## Cs2TaBr6 [Fm-3m], (110) surface, 7.5 Å film
MACE-MPA-0 (machine-learned potential) results
surface energy σ: 0.1 J/m²

## ordered Sc<sub>4.5</sub>Al<sub>1.5</sub>N [P-3m1, trigonal], neutral Sc vacancy defect (14-fold site), periodic cell with 28 atoms
r²SCAN results
avg. 1NN radial relaxation around the defect (+ outward, − inward): 0.125 Å
max. displacement of host atoms: 0.187 Å

## Ca<sub>6</sub>Mg<sub>2</sub>N [Fm-3m, cubic]
PBEsol results
compression modulus: 29 GPa

## 2H-YCuO2 [P63/mmc], Ir substituting for Cu, 12.5% Ir
HSE06 results
calculated width of the largest electronic gap close to E<sub>F</sub>: 2.240 eV
calculated HOMO-LUMO energy gap ΔE<sub>HL</sub>: 2.240 eV
M<sub>tot</sub> per cell: 2 Bohr magnetons
measured: undoped YCuO2 (phase not stated): optical gap = 3.5 eV